Relaxed structures from a DFT study of these cases:
- C on O's site with added H near the interface of amorphous SiO2 on amorphous InGaZnO4
- C on O's site near the interface of amorphous SiO2 on amorphous InGaZnO4

They can include metastable forms and reference structures, such as a clean host or a free molecule. Learned potentials proposed many of the starting structures, and made any amorphous part.

A periodic cell (CGa20HIn20O149Si35Zn20, charge +5), relaxed in r2SCAN:
246
Lattice="11 0 0 0 11 0 0 0 26.3236" pbc="T T T"
Si 9.436 10.047 0.084
O 7.766 10.02 0.195
O 4.709 10.206 0.268
O 6.792 1.845 0.391
Zn 8.85 2.049 0.376
Zn 0.522 5.721 0.499
O 1.685 7.349 0.525
O 10.002 0.51 0.561
Ga 6.319 0.1 0.706
O 2.005 2.348 0.694
O 4.684 3.604 0.695
O 1.981 10.227 0.743
In 5.465 5.747 0.988
O 9.605 5.937 0.97
O 10.119 8.98 1.106
O 6.654 7.49 1.154
In 0.897 0.781 1.599
In 8.675 7.559 1.716
Ga 1.106 8.628 1.837
O 9.228 3.135 1.949
Zn 3.004 3.607 1.926
O 1.195 4.679 2.144
O 6.172 10.872 2.505
Zn 4.633 9.508 2.6
Ga 10.797 3.602 2.748
O 4.316 5.462 2.687
O 2.802 8.544 2.847
O 0.14 7.411 2.987
Zn 8.016 2.312 3.093
O 0.71 10.222 3.125
O 0.556 2.001 3.276
O 3.619 0.039 3.381
O 6.284 2.85 3.517
O 8.273 8.546 3.533
O 3.579 2.959 3.716
Zn 3.79 7.074 3.704
Ga 5.353 4.424 3.839
O 6.917 5.56 3.83
Zn 1.017 5.881 3.778
Zn 7.48 10.258 3.811
In 5.133 1.224 4.017
Ga 2.314 10.005 4.093
O 8.652 0.825 4.156
O 5.246 8.323 4.213
O 10.415 4.48 4.375
Zn 6.91 7.404 4.606
In 10.094 8.215 4.569
In 10.739 0.641 4.696
In 8.415 4.851 5.044
O 2.534 6.234 4.975
Ga 2.731 2.285 5.19
O 6.286 10.923 5.322
O 1.849 0.688 5.456
O 4.86 4.744 5.609
O 8.681 6.905 5.63
O 2.791 9.127 5.692
O 10.786 9.784 5.666
Zn 5.048 9.364 5.928
O 0.284 7.043 5.977
O 4.421 1.954 6.11
O 7.398 3.266 6.147
In 7.869 1.191 6.216
Zn 10.904 3.606 6.161
O 10.048 1.865 6.313
O 1.884 3.572 6.334
Ga 3.174 5.062 6.337
Ga 1.976 7.608 6.424
Ga 5.601 3.514 6.831
O 6.297 8.122 6.944
O 9.464 4.734 7.011
Ga 9.937 6.561 7.101
O 8.511 10.492 7.248
In 2.158 10.536 7.261
Zn 10.297 9.711 7.513
O 2.935 6.453 7.573
O 4.347 10.177 7.737
Ga 4.611 1.008 7.821
Ga 7.529 9.1 7.846
O 6.278 1.72 7.925
O 3.892 3.939 7.887
O 6.465 4.852 7.98
Zn 5.826 6.667 8.123
O 1.486 8.653 8.097
Ga 8.13 3.99 8.157
Zn 10.309 1.565 8.268
O 8.994 7.911 8.265
O 0.434 0.021 8.369
O 2.852 1.301 8.426
Ga 2.266 3.055 8.403
O 8.552 2.282 8.837
O 0.45 3.192 8.783
O 10.976 6.265 8.796
In 1.877 7.007 9.395
O 7.092 10.004 9.487
Ga 7.095 1.071 9.554
Zn 4.383 4.591 9.599
O 8.857 4.944 9.707
Ga 9.406 6.731 9.707
O 5.298 7.588 9.736
In 4.839 9.63 9.887
Zn 0.937 9.864 9.996
O 5.133 0.774 10.083
Ga 10.522 4.126 10.071
O 2.954 3.258 10.266
O 5.984 4.229 10.553
O 3.341 5.982 10.597
O 10.247 10.659 10.616
O 2.843 10.165 10.674
In 3.037 1.238 10.821
In 8.532 9.628 11.037
O 1.276 8.185 11.098
O 9.287 7.646 11.225
O 7.858 1.076 11.284
O 0.478 5.186 11.278
H 5.541 1.787 11.424
C 6.679 4.783 11.449
O 9.919 2.959 11.483
Ga 4.818 6.827 11.478
Zn 2.356 4.526 11.56
Ga 10.416 1.141 11.7
O 6.526 5.973 11.835
O 1.196 1.584 11.906
In 7.88 3.103 12.107
O 4.665 8.592 12.124
O 5.592 2.278 12.282
In 0.065 7.066 12.401
In 2.634 9.159 12.729
O 7.454 9.396 12.761
O 3.496 0.848 12.937
Zn 0.053 4.076 13.007
O 9.779 0.153 13.22
O 4.239 5.808 13.206
Zn 7.773 0.38 13.332
Si 4.931 1.362 13.501
O 2.029 4.506 13.482
O 1.948 7.205 13.577
O 10.231 8.548 13.639
Ga 5.641 9.224 13.65
O 5.895 0.093 13.743
O 10.053 5.666 13.66
O 1.192 10.33 13.808
Zn 8.392 8.132 13.908
In 1.665 1.471 13.98
O 8.143 2.242 14.001
Si 2.783 5.885 13.976
Si 10.621 10.044 14.104
O 10.787 2.597 14.184
O 3.926 9.326 14.555
O 4.796 2.348 14.726
O 6.566 7.985 14.698
In 4.991 4.297 14.761
Si 9.383 2.617 15.025
O 6.631 5.312 15.007
Si 9.687 5.577 15.252
O 9.089 4.117 15.55
O 3.299 5.663 15.553
O 8.603 6.784 15.564
O 10.112 10.161 15.621
Si 6.933 6.72 15.67
O 2.173 2.038 15.805
O 0.007 5.782 16.138
Si 3.932 9.735 16.158
O 9.498 1.619 16.266
O 5.242 10.642 16.372
O 2.63 10.571 16.608
O 7.75 10.755 16.648
Si 9.33 0.074 16.719
O 4.432 3.912 16.952
O 4.138 8.415 17.047
Si 2.384 1.123 17.106
O 6.374 6.958 17.139
Si 3.366 5.16 17.157
Si 6.369 0.242 17.349
O 6.205 1.865 17.36
O 1.901 4.757 17.632
Si 0.438 5.489 17.675
Si 4.905 2.638 17.943
O 3.658 1.631 17.985
Si 5.064 7.466 17.967
O 1.107 1.211 18.063
O 4.098 6.17 18.156
O 9.928 10.779 18.168
O 0.589 6.94 18.349
O 10.388 4.544 18.442
O 6.262 10.688 18.86
Si 10.888 0.784 19.017
O 9.948 2.062 19.343
O 5.646 8.158 19.3
O 5.292 3.275 19.36
O 2.562 8.067 19.723
Si 10.235 3.589 19.755
Si 1.093 7.38 19.815
Si 5.739 9.653 19.985
O 0.465 0.074 20.328
O 3.097 4.164 20.417
O 4.221 9.97 20.448
O 0.085 8.457 20.467
O 0.623 3.547 20.571
Si 4.671 3.964 20.679
O 9.036 4.163 20.697
O 1.21 6.068 20.744
O 5.298 5.444 20.903
Si 3.252 8.805 21.003
Si 1.709 4.583 21.115
O 6.623 9.725 21.33
Si 0.564 9.784 21.282
O 2.07 9.52 21.835
O 4.035 7.671 21.874
O 4.929 3.054 21.987
Si 5.009 6.417 22.164
Si 8.785 3.968 22.278
O 7.497 3.052 22.567
O 6.452 6.976 22.611
O 10.649 10.035 22.561
O 1.897 4.538 22.719
O 5.968 0.852 22.824
Si 6.624 10.377 22.836
O 10.167 3.404 22.91
O 8.897 8.075 22.882
Si 6.05 2.444 22.977
O 8.555 5.402 23.084
O 8.184 10.61 23.223
O 4.356 5.475 23.343
Si 7.895 6.889 23.285
Si 9.382 9.554 23.378
Si 2.915 4.942 23.892
O 5.917 9.467 23.962
O 5.72 2.841 24.531
Si 10.601 3.354 24.467
O 0.743 2.23 24.722
O 2.345 6.236 24.703
O 2.984 3.601 24.841
O 7.696 6.94 24.914
O 9.83 9.556 24.937
O 2.94 8.966 25.073
O 2.996 0.802 25.175
O 9.135 3.068 25.174
O 10.928 4.804 25.157
Si 2.233 2.259 25.389
In 8.741 5.165 25.599
In 6.173 8.351 25.602
Si 2.833 7.44 25.663
Si 3.157 10.349 25.919
Si 5.943 3.154 26.093
O 4.389 7.118 26.108
O 6.875 4.499 26.305

A periodic cell (CGa20HIn20O149Si35Zn20, charge +5), relaxed in r2SCAN:
246
Lattice="11 0 0 0 11 0 0 0 26.3236" pbc="T T T"
Si 9.362 10.055 0.154
O 4.697 10.234 0.186
O 7.698 10.044 0.275
O 6.764 1.869 0.383
Zn 8.819 2.082 0.392
Zn 0.487 5.749 0.497
O 1.65 7.381 0.492
O 9.958 0.524 0.567
O 4.643 3.629 0.626
Ga 6.254 0.144 0.721
O 1.986 2.377 0.683
O 1.956 10.262 0.728
In 5.413 5.763 0.908
O 9.572 5.976 0.965
O 6.633 7.48 1.123
O 10.061 8.999 1.174
In 0.869 0.806 1.593
In 8.617 7.55 1.787
Ga 1.058 8.641 1.832
Zn 2.977 3.626 1.921
O 9.172 3.192 1.952
O 1.147 4.704 2.131
O 6.095 10.924 2.516
Ga 10.749 3.635 2.746
O 4.331 5.508 2.659
Zn 4.602 9.552 2.658
O 2.767 8.575 2.819
O 0.108 7.422 3.002
Zn 7.951 2.415 3.13
O 0.644 10.233 3.128
O 0.481 2.018 3.258
O 3.556 0.096 3.361
O 6.183 2.943 3.372
O 8.23 8.602 3.571
O 3.435 2.974 3.697
Zn 3.764 7.11 3.673
Ga 5.446 4.569 3.81
O 6.964 5.705 3.847
Zn 0.983 5.886 3.776
Zn 7.451 10.336 3.792
In 5.051 1.332 3.994
Ga 2.262 10.048 4.057
O 8.59 0.916 4.163
O 5.199 8.372 4.237
O 10.4 4.498 4.401
In 10.085 8.248 4.584
In 10.648 0.687 4.692
Zn 6.899 7.518 4.74
O 2.511 6.234 4.934
In 8.436 4.971 5.088
Ga 2.615 2.282 5.16
O 6.255 0.027 5.288
O 1.711 0.703 5.443
O 4.855 4.785 5.562
O 2.699 9.19 5.642
O 8.718 6.994 5.705
O 10.508 9.873 5.712
Zn 5.057 9.477 5.906
O 4.311 1.969 6.028
O 7.372 3.349 5.981
O 0.32 7.101 6.006
Zn 10.795 3.607 6.208
In 7.795 1.251 6.25
O 1.781 3.594 6.332
Ga 3.142 5.029 6.255
O 9.953 1.861 6.398
Ga 2.029 7.643 6.399
Ga 5.634 3.593 6.788
O 6.275 8.127 6.889
O 9.459 4.846 7.084
Ga 10.016 6.662 7.195
In 2.047 10.56 7.248
O 3.166 6.511 7.45
Zn 10.008 9.844 7.537
O 4.332 10.242 7.622
O 8.205 10.62 7.568
Ga 4.542 1.078 7.75
O 6.162 1.995 7.818
O 3.809 3.949 7.819
Zn 5.305 6.73 7.845
O 6.376 4.985 7.974
Ga 7.432 8.998 8.01
O 1.64 8.659 8.084
O 2.733 1.31 8.313
Ga 2.165 3.064 8.341
Ga 8.095 4.281 8.263
O 9.062 7.988 8.326
Zn 10.178 1.597 8.365
O 0.281 10.977 8.408
O 8.445 2.559 8.912
O 0.359 3.179 8.861
O 0.09 6.428 8.884
In 2.127 7.084 9.366
O 4.682 7.623 9.499
Ga 6.802 1.732 9.622
Zn 4.429 4.436 9.55
O 5.061 0.854 9.777
O 8.901 5.12 9.802
Ga 9.542 6.896 9.842
O 6.93 9.362 9.759
In 4.795 9.702 9.766
Zn 0.847 9.842 9.986
O 2.92 3.193 10.178
Ga 10.411 4.06 10.188
O 6.037 3.684 10.371
O 2.77 10.201 10.511
O 3.356 5.786 10.592
In 3.071 1.232 10.749
O 10.268 10.756 10.817
O 1.397 8.185 11.107
In 8.34 10.039 11.135
O 7.552 1.082 11.194
C 6.657 4.439 11.236
Ga 4.77 6.864 11.233
O 0.486 5.083 11.345
O 6.357 5.652 11.376
O 9.341 7.717 11.435
Zn 2.326 4.384 11.519
O 9.875 2.857 11.62
Ga 10.625 1.142 11.981
O 4.769 8.623 11.981
O 1.389 1.683 12.179
In 7.773 2.878 12.349
In 0.262 7.062 12.443
O 3.868 0.465 12.538
In 2.757 9.306 12.623
Zn 0.127 4.004 13.002
O 7.586 9.419 13.011
O 5.678 2.594 13.095
O 4.431 6.071 13.133
O 9.855 0.112 13.424
O 2.359 4.474 13.45
Zn 8.587 7.828 13.398
Si 4.914 1.199 13.513
O 10.207 5.625 13.641
H 5.155 6.585 13.644
O 2.089 7.184 13.602
Ga 5.73 9.191 13.559
O 10.42 8.484 13.788
O 6 0.081 13.928
O 1.328 10.366 13.854
Si 2.97 5.897 13.959
Zn 7.925 0.178 14.162
O 8.281 2.141 14.229
O 6.222 7.482 14.235
Si 10.779 9.986 14.222
In 1.832 1.503 14.284
O 10.921 2.635 14.29
O 4.015 9.306 14.488
O 3.959 1.855 14.697
In 4.995 3.68 14.841
O 6.473 4.984 15.027
Si 9.544 2.632 15.163
Si 9.716 5.601 15.187
O 8.466 6.692 15.158
Si 6.823 6.498 15.392
O 3.537 5.578 15.483
O 9.173 4.145 15.592
O 10.354 10.178 15.775
Si 3.997 9.596 16.109
O 10.915 5.971 16.169
O 1.7 1.839 16.257
O 9.694 1.657 16.424
O 5.391 10.352 16.418
O 7.874 10.866 16.406
O 2.741 10.463 16.597
Si 9.479 0.095 16.781
O 4.321 3.702 16.943
O 6.458 6.993 16.867
O 4.106 8.221 16.936
Si 3.459 5.127 17.091
O 6.107 1.766 17.204
Si 6.472 0.166 17.256
Si 2.32 0.862 17.355
O 1.941 4.933 17.514
Si 0.447 5.595 17.655
Si 5.19 7.391 17.812
Si 4.854 2.485 17.979
O 3.653 1.445 18.106
O 4.341 6.022 18.082
O 9.795 10.745 18.3
O 10.474 4.564 18.416
O 0.556 7.023 18.372
O 1.251 0.603 18.52
O 6.551 10.665 18.779
O 5.816 8.14 19.098
Si 10.809 0.642 19.232
O 10.059 2.072 19.27
O 5.348 3.172 19.332
O 2.627 8.106 19.613
Si 10.301 3.596 19.717
Si 1.179 7.401 19.804
Si 5.921 9.605 19.853
O 4.387 9.953 20.229
O 3.142 4.04 20.362
O 0.665 3.547 20.56
Si 4.717 3.892 20.65
O 1.383 6.049 20.648
O 0.204 8.426 20.568
O 0.024 0.04 20.697
O 9.086 4.141 20.653
O 5.292 5.395 20.847
Si 3.364 8.867 20.851
Si 1.787 4.554 21.07
O 6.738 9.67 21.233
Si 0.625 9.736 21.435
O 4.103 7.708 21.736
O 2.233 9.692 21.66
O 4.979 2.996 21.961
Si 5.025 6.418 22.081
Si 8.821 3.968 22.241
O 7.538 3.045 22.52
O 6.481 6.952 22.495
O 1.939 4.548 22.671
Si 6.821 10.349 22.732
O 6.124 0.809 22.758
Si 6.116 2.401 22.947
O 10.191 3.412 22.899
O 8.926 8.023 22.88
O 10.956 9.699 22.883
O 8.563 5.39 23.037
O 8.414 10.592 22.994
Si 7.883 6.864 23.248
O 4.355 5.52 23.285
Si 9.476 9.458 23.421
Si 2.924 4.976 23.862
O 6.176 9.435 23.886
O 5.742 2.797 24.491
Si 10.587 3.379 24.467
O 0.734 2.261 24.718
O 2.34 6.271 24.66
O 2.976 3.637 24.814
O 7.63 6.898 24.865
O 2.897 9.008 25.039
O 9.666 9.488 25.02
O 10.905 4.835 25.148
O 2.977 0.84 25.154
O 9.123 3.084 25.172
Si 2.224 2.297 25.379
In 8.717 5.185 25.601
Si 2.803 7.481 25.631
In 6.198 8.395 25.597
Si 3.126 10.384 25.897
Si 5.92 3.16 26.055
O 4.365 7.173 26.064
O 6.844 4.508 26.261

A periodic cell (CGa20HIn20O149Si35Zn20, charge +5), relaxed in r2SCAN:
246
Lattice="11 0 0 0 11 0 0 0 26.3236" pbc="T T T"
Si 9.387 10.039 0.117
O 4.695 10.215 0.235
Zn 8.837 2.048 0.338
O 7.725 10.027 0.267
O 6.778 1.852 0.405
O 9.978 0.509 0.541
Zn 0.511 5.721 0.463
O 1.674 7.349 0.498
Ga 6.275 0.115 0.733
O 1.982 2.359 0.694
O 4.665 3.6 0.659
O 1.949 10.238 0.76
In 5.432 5.739 0.941
O 9.598 5.971 0.929
O 6.644 7.461 1.123
O 10.105 8.996 1.139
In 0.855 0.791 1.599
In 8.646 7.55 1.734
Ga 1.073 8.616 1.81
O 9.215 3.212 1.861
Zn 2.98 3.599 1.94
O 1.175 4.71 2.119
O 6.115 10.926 2.534
Ga 10.769 3.645 2.712
O 4.33 5.507 2.689
Zn 4.622 9.552 2.671
O 2.771 8.579 2.823
Zn 7.944 2.499 3.003
O 0.096 7.437 2.982
O 0.489 2.026 3.237
O 0.607 10.224 3.206
O 3.571 0.097 3.379
O 8.219 8.632 3.481
O 6.239 2.942 3.569
O 3.479 2.972 3.725
Zn 3.748 7.113 3.703
O 6.956 5.676 3.816
Zn 0.98 5.911 3.757
Zn 7.535 10.396 3.784
Ga 5.412 4.56 3.863
In 5.075 1.304 4.045
O 8.581 1.052 4.116
Ga 2.268 10.049 4.055
O 5.203 8.367 4.267
O 10.407 4.517 4.359
In 10.074 8.366 4.518
Zn 6.927 7.518 4.633
In 10.642 0.736 4.694
O 2.485 6.232 4.952
In 8.451 4.996 5.061
Ga 2.635 2.286 5.196
O 6.342 0.017 5.311
O 1.691 0.716 5.468
O 4.88 4.8 5.629
O 8.721 7.021 5.616
O 2.663 9.207 5.638
O 9.926 10.031 5.688
O 0.308 7.316 5.947
Zn 5.134 9.456 5.937
O 4.318 1.957 6.072
In 7.834 1.329 6.2
O 7.418 3.526 6.242
Zn 10.852 3.676 6.186
O 1.813 3.612 6.326
Ga 3.143 5.042 6.28
O 9.959 1.939 6.362
Ga 2.034 7.675 6.431
Ga 5.57 3.582 6.891
O 9.51 4.898 7.041
O 6.296 8.103 6.982
Ga 10.037 6.712 7.093
In 2.13 10.577 7.278
O 3.192 6.543 7.435
Zn 9.975 9.879 7.574
O 4.341 10.21 7.586
Ga 4.608 1.02 7.807
O 6.222 1.94 7.763
O 3.822 3.994 7.876
O 8.013 10.823 7.908
Zn 5.229 6.798 7.959
O 1.679 8.694 8.117
Ga 7.43 8.982 8.105
Ga 8.095 4.195 8.175
O 9.133 8.082 8.231
Zn 10.317 1.653 8.309
O 6.251 4.867 8.302
O 0.3 10.989 8.332
O 2.802 1.315 8.383
Ga 2.289 3.088 8.463
O 0.192 6.455 8.733
O 8.559 2.501 8.859
O 0.484 3.179 8.928
Ga 7.203 1.098 9.234
In 2.238 7.102 9.393
Zn 4.715 4.425 9.637
O 4.502 7.648 9.593
O 5.219 0.722 9.72
O 8.959 5.132 9.679
Ga 9.684 6.885 9.709
O 6.964 9.192 9.857
In 4.839 9.653 9.886
Zn 0.912 9.803 9.965
Ga 10.397 4.029 10.181
O 3.198 3.177 10.262
O 2.802 10.192 10.545
O 3.431 5.701 10.578
In 3.127 1.201 10.763
O 10.374 10.676 10.815
O 7.707 0.783 10.987
O 1.435 8.142 11.11
O 6.653 4.278 11.172
In 8.517 9.743 11.207
O 0.463 5.074 11.314
O 9.454 7.744 11.255
O 6.529 6.488 11.42
O 9.761 2.826 11.544
Zn 2.342 4.365 11.512
Ga 4.655 6.851 11.453
C 7.116 5.392 11.558
Ga 10.623 1.141 11.914
O 1.37 1.758 12.056
In 7.679 2.528 12.087
H 8.088 5.425 12.064
O 4.728 8.64 12.088
In 0.187 7.087 12.427
O 3.764 0.505 12.639
In 2.729 9.274 12.687
O 5.702 2.547 12.856
Zn 0.107 4.094 13.033
O 4.335 5.811 13.12
O 7.598 9.495 13.07
O 9.853 0.155 13.379
Si 4.896 1.268 13.502
O 2.135 4.48 13.466
O 10.094 5.683 13.643
O 2.062 7.195 13.57
O 10.377 8.544 13.745
Ga 5.708 9.196 13.653
O 1.321 10.414 13.811
Si 2.9 5.87 13.93
O 5.933 0.123 13.953
Zn 8.511 8.103 14.039
In 1.868 1.609 14.146
O 8.219 2.143 14.104
Zn 7.875 0.198 14.177
O 10.869 2.615 14.177
Si 10.78 10.05 14.176
In 4.989 3.986 14.466
O 3.99 9.278 14.547
O 3.995 2.142 14.574
O 6.508 7.764 14.558
O 6.59 5.072 14.86
Si 9.49 2.603 15.047
Si 9.725 5.553 15.226
O 3.44 5.58 15.476
Si 6.86 6.5 15.515
O 8.544 6.672 15.49
O 9.152 4.094 15.552
O 10.325 10.154 15.727
O 1.691 1.763 16.122
O 0.028 5.812 16.111
Si 3.989 9.569 16.165
O 9.643 1.63 16.314
O 5.356 10.383 16.435
O 7.862 10.804 16.394
Si 9.467 0.085 16.734
O 2.72 10.41 16.663
O 4.455 3.74 16.837
O 6.372 6.734 17.013
O 4.151 8.2 16.98
Si 3.451 5.038 17.052
Si 6.478 0.129 17.279
Si 2.326 0.877 17.287
O 6.191 1.731 17.261
O 1.954 4.701 17.504
Si 0.513 5.464 17.62
Si 4.902 2.519 17.884
Si 5.122 7.289 17.895
O 3.668 1.506 17.972
O 4.17 5.987 18.132
O 9.828 10.754 18.243
O 0.684 6.906 18.305
O 10.454 4.537 18.403
O 1.257 0.73 18.476
O 6.579 10.553 18.776
Si 10.819 0.662 19.187
O 5.776 8.048 19.167
O 10.014 2.059 19.275
O 5.32 3.178 19.288
O 2.667 8.066 19.601
Si 10.273 3.583 19.71
Si 1.225 7.343 19.753
Si 5.917 9.537 19.866
O 4.392 9.93 20.244
O 3.121 3.98 20.399
O 0.22 8.389 20.459
O 0.046 0.009 20.628
O 0.636 3.538 20.556
Si 4.707 3.863 20.622
O 9.063 4.135 20.653
O 1.402 6.03 20.666
O 5.263 5.376 20.83
Si 3.368 8.837 20.849
Si 1.772 4.523 21.081
O 6.729 9.619 21.253
Si 0.615 9.689 21.357
O 2.214 9.648 21.635
O 4.095 7.688 21.761
O 5.008 2.977 21.939
Si 5.006 6.384 22.074
Si 8.821 3.938 22.238
O 7.554 3 22.537
O 6.464 6.903 22.506
O 1.907 4.513 22.69
Si 6.802 10.319 22.737
O 6.109 0.781 22.766
O 10.926 9.647 22.797
Si 6.119 2.374 22.942
O 10.204 3.389 22.878
O 8.903 7.99 22.867
O 8.395 10.565 23.001
O 8.559 5.353 23.055
Si 7.871 6.826 23.246
O 4.339 5.479 23.276
Si 9.466 9.427 23.386
Si 2.913 4.944 23.861
O 6.152 9.418 23.904
Si 10.601 3.352 24.442
O 5.747 2.769 24.497
O 0.74 2.23 24.717
O 2.343 6.246 24.665
O 2.98 3.613 24.828
O 7.635 6.874 24.867
O 9.695 9.474 24.985
O 9.127 3.062 25.133
O 10.919 4.801 25.134
O 2.911 8.986 25.07
O 2.978 0.812 25.186
Si 2.224 2.274 25.39
In 8.727 5.153 25.582
Si 2.822 7.449 25.635
In 6.197 8.351 25.588
Si 3.132 10.36 25.93
Si 5.928 3.139 26.058
O 4.38 7.131 26.067
O 6.854 4.484 26.269

A periodic cell (CGa20HIn20O149Si35Zn20, charge +5), relaxed in r2SCAN:
246
Lattice="11 0 0 0 11 0 0 0 26.3236" pbc="T T T"
Si 9.378 10.03 0.134
O 4.686 10.206 0.244
O 6.769 1.837 0.348
Zn 8.824 2.037 0.33
O 7.717 10.014 0.281
O 9.972 0.499 0.549
Zn 0.517 5.723 0.476
O 1.671 7.355 0.493
O 4.673 3.601 0.619
Ga 6.267 0.112 0.715
O 1.998 2.356 0.667
O 1.945 10.238 0.707
In 5.444 5.728 0.923
O 9.601 5.923 0.973
O 6.662 7.443 1.126
O 10.084 8.973 1.147
In 0.875 0.792 1.576
In 8.656 7.524 1.757
Ga 1.057 8.629 1.81
O 9.175 3.137 1.902
Zn 2.98 3.608 1.895
O 1.146 4.677 2.125
O 6.113 10.905 2.519
O 4.303 5.477 2.642
Zn 4.584 9.544 2.606
Ga 10.733 3.614 2.714
O 2.77 8.562 2.794
O 0.095 7.413 2.987
Zn 7.957 2.352 3.064
O 0.642 10.225 3.097
O 0.493 2.012 3.245
O 3.546 0.091 3.328
O 6.234 2.887 3.508
O 8.225 8.565 3.547
O 3.498 2.965 3.672
Zn 3.753 7.094 3.653
Ga 5.351 4.478 3.812
O 6.891 5.629 3.837
Zn 0.952 5.865 3.753
Zn 7.447 10.298 3.809
In 5.062 1.265 4.017
Ga 2.255 10.038 4.029
O 8.573 0.894 4.174
O 5.188 8.355 4.237
O 10.345 4.456 4.369
In 10.062 8.223 4.574
In 10.641 0.688 4.676
Zn 6.867 7.462 4.666
O 2.481 6.224 4.907
In 8.386 4.913 5.043
Ga 2.615 2.271 5.114
O 6.251 10.979 5.317
O 1.711 0.691 5.412
O 4.8 4.726 5.567
O 2.67 9.159 5.599
O 8.646 6.951 5.681
O 10.534 9.859 5.669
Zn 5.055 9.407 5.941
O 4.275 1.924 6.047
O 0.259 7.035 5.968
O 7.349 3.37 6.167
O 1.777 3.577 6.249
Zn 10.792 3.569 6.189
Ga 3.096 5.022 6.245
In 7.78 1.237 6.27
Ga 1.976 7.609 6.339
O 9.938 1.831 6.406
Ga 5.491 3.532 6.836
O 6.283 8.091 6.962
O 9.426 4.798 7.054
Ga 9.915 6.621 7.14
In 2.008 10.514 7.206
O 3.186 6.524 7.402
Zn 10.019 9.902 7.481
O 4.269 10.144 7.645
O 8.197 10.616 7.556
Ga 4.49 0.967 7.774
O 3.732 3.94 7.845
O 6.054 1.941 7.857
Zn 5.311 6.707 7.922
O 6.257 4.933 8.023
O 1.562 8.6 7.984
Ga 7.455 8.998 8.025
Ga 7.97 4.125 8.061
O 2.695 1.238 8.347
Ga 2.167 2.999 8.346
O 9.232 8.109 8.263
O 0.278 0.009 8.406
Zn 10.118 1.614 8.44
O 0.358 3.239 8.721
O 8.355 2.475 8.842
O 0.065 6.237 8.762
In 2.321 7.195 9.318
Ga 6.72 1.703 9.632
Zn 4.337 4.422 9.606
O 8.843 5.146 9.615
O 4.565 7.579 9.607
Ga 10.665 4.615 9.7
O 4.967 0.747 9.808
Ga 10.084 7.481 9.838
O 6.928 9.333 9.755
In 4.815 9.627 9.896
Zn 0.787 9.988 10.046
O 2.84 3.143 10.215
O 5.933 3.56 10.364
H 8.378 5.103 10.462
O 3.246 5.764 10.62
O 0.765 8.041 10.621
O 2.67 10.029 10.717
In 3.024 1.157 10.797
O 10.217 10.865 10.817
In 8.323 10.058 11.137
O 7.465 1.044 11.168
C 6.596 4.337 11.174
O 0.39 5.175 11.296
O 6.279 5.55 11.29
O 9.185 7.787 11.389
Ga 4.683 6.748 11.467
Zn 2.205 4.341 11.56
O 9.809 2.846 11.674
Ga 10.593 1.209 12.044
O 4.808 8.583 12.076
O 1.399 1.648 12.185
In 7.803 2.81 12.327
In 0.206 7.084 12.48
O 3.942 0.452 12.564
Zn 10.851 4.058 12.894
In 2.903 9.447 12.873
O 5.747 2.618 13.046
O 7.607 9.645 13.034
O 4.338 5.775 13.119
O 2.164 7.308 13.352
Zn 8.521 7.935 13.423
O 9.897 0.165 13.485
O 2.016 4.614 13.461
Si 4.925 1.287 13.55
Ga 5.819 9.212 13.639
O 10.064 5.707 13.658
O 10.402 8.534 13.756
Si 2.891 5.928 13.884
O 1.354 10.405 13.94
O 5.936 0.159 14.101
O 6.652 7.6 14.154
Zn 7.899 0.251 14.251
In 1.789 1.675 14.305
O 8.264 2.176 14.28
O 10.893 2.697 14.261
Si 10.794 10.023 14.254
O 3.893 2.127 14.534
In 4.99 3.999 14.535
O 4.131 9.236 14.621
O 6.558 5.08 15.073
Si 9.552 2.647 15.189
Si 9.743 5.616 15.269
Si 6.929 6.59 15.421
O 3.392 5.694 15.451
O 8.575 6.718 15.508
O 9.218 4.148 15.66
O 10.359 10.13 15.808
O 0.078 5.902 16.111
Si 4.02 9.653 16.22
O 1.688 1.971 16.278
O 9.752 1.632 16.413
O 2.787 10.624 16.529
O 7.904 10.871 16.472
O 5.43 10.34 16.56
Si 9.516 0.083 16.808
O 4.41 3.779 16.79
O 6.323 7.208 16.763
Si 3.488 5.147 17.023
O 3.962 8.332 17.121
O 6.173 1.785 17.238
Si 6.521 0.194 17.343
Si 2.35 0.99 17.343
O 2.015 4.871 17.567
Si 0.538 5.567 17.633
Si 5.132 7.458 17.831
Si 4.911 2.599 17.878
O 4.36 6.04 18.034
O 3.686 1.587 18.061
O 0.64 7.004 18.344
O 9.865 10.751 18.322
O 10.514 4.583 18.396
O 1.311 0.667 18.52
O 6.609 10.692 18.869
O 5.821 8.148 19.124
Si 10.866 0.679 19.232
O 5.361 3.312 19.241
O 10.085 2.092 19.259
Si 10.339 3.617 19.694
O 2.669 8.073 19.661
Si 1.2 7.403 19.797
Si 5.939 9.606 19.89
O 4.403 9.959 20.262
O 3.174 4.128 20.383
O 0.705 3.553 20.536
O 0.226 8.471 20.507
Si 4.756 3.957 20.602
O 9.125 4.165 20.636
O 0.089 0.089 20.701
O 1.335 6.073 20.694
O 5.347 5.447 20.852
Si 3.387 8.866 20.885
Si 1.796 4.581 21.075
O 6.736 9.626 21.287
Si 0.648 9.755 21.413
O 2.247 9.688 21.681
O 4.126 7.725 21.796
O 5.041 3.013 21.882
Si 5.044 6.427 22.107
Si 8.857 3.965 22.217
O 7.583 3.031 22.498
O 6.482 6.959 22.585
O 6.131 0.816 22.739
O 1.933 4.537 22.681
Si 6.82 10.352 22.757
Si 6.144 2.411 22.899
O 10.227 3.408 22.873
O 8.939 8.02 22.86
O 10.957 9.702 22.853
O 8.587 5.378 23.032
O 8.415 10.593 23.014
O 4.364 5.492 23.279
Si 7.92 6.852 23.259
Si 9.486 9.455 23.402
Si 2.939 4.949 23.858
O 6.169 9.487 23.952
O 5.763 2.811 24.448
Si 10.617 3.354 24.439
O 0.756 2.229 24.698
O 2.364 6.235 24.679
O 3 3.603 24.803
O 7.711 6.895 24.886
O 2.928 8.976 25.044
O 9.686 9.468 25.002
O 9.147 3.058 25.133
O 10.931 4.802 25.141
O 3.002 0.809 25.153
Si 2.243 2.267 25.363
In 8.748 5.148 25.594
Si 2.832 7.45 25.638
In 6.231 8.347 25.59
Si 3.137 10.355 25.9
Si 5.937 3.141 26.019
O 4.395 7.142 26.073
O 6.869 4.481 26.248
